Calculated properties

At the rev-vdW-DF2 level, the band of the O-H stretch of weakly hydrogen-bonded OH bonded to Si (the highest in wavenumber of 3 such; 2 modes per cell) at the reacting site after the step Zr-O-H* + HfCl4 → Zr-O-HfCl3* + HCl (earlier: ZrCl4 binds at O-H and loses Cl as HCl, then H2O replaces the grafted group's Cl with OH, releasing HCl (three times)) on α-cristobalite SiO2(101) with 4.9 single silanols per nm² (1.6 nm² cell) (remark: not checked against measurements; the product may have lower forms) shows an infrared intensity (per cell, field normal to the surface) of 22 km/mol.